| Formula | Space group | Theory | Lowest optical phonon at the zone centre (negative if imaginary) [cm⁻¹] |
|---|---|---|---|
| Zr5NbAu2 | P-4m2 | PET-OMat-S (machine-learned potential) | 81.49 |
| CsRbPdF4 | Pmmm | SevenNet-l3i5 (machine-learned potential) | 47.73 |